ordered Hf0.5Zr0.5Cl4 in No. 2 by hybrid DFT (HSE06) -> computed band gap 4.9 eV
InAlP2 in P-4m2, neutral P-on-Al antisite, 32-atom cell, from the pure elements by DFT-PBEsol -> energy of formation 2.9 eV
Ga3P2As in Imm2, (100) surface, 3.9 Å film by PBEsol+D3 -> ionization potential 5.4 eV
Co2NiSi6 in P-3m1 by DFT-PBE -> N(E) within ~0.4 eV of EF 0.240 states/eV per atom
Mo2S2SeTe in No. 156, neutral tellurium vacancy (V_Te), 24-atom cell by rSCAN (remark: doubtful) -> total magnetic moment per cell 0.125 μB, highest spin magnetic moment among all atomic sites 0.047 μB
ordered Hg0.5Cd0.5Se in No. 156, (11-20) surface plane, 4.4 Å film by PBE+D4 (remark: doubtful: it includes the strain energy of another functional's geometry) -> specific surface energy 0.3 J/m^2
iridium oxide (IrO2) in No. 136, (100) surface plane, 4.5 Å film by DFT-PBEsol -> specific surface energy 2.1 J/m^2
CoPd in C2/m, (001) surface, 4.4 Å film by DFT (r2SCAN) -> N(E) within ~0.2 eV of EF 0.814 states/eV per atom, near-EF spin polarization -68.86 %, highest spin magnetic moment among all atomic sites 2.173 μB
SnGe4Se2Te3 in No. 8 by DFT-PBEsol -> computed band gap 0.2 eV
InGa3Se2S2 in P3m1 by HSE06@PBE -> computed largest energy gap near the Fermi level 1.426 eV, computed occupied-unoccupied gap 1.426 eV
CdSnI3Br in No. 8, 2D slab, 1 layer by PBE0@PBE -> computed smallest direct gap 3.727 eV
rutile-type cobalt(II) fluoride, (100) surface plane, 11.5 Å film by PBE+U -> highest spin magnetic moment among all atomic sites 2.784 μB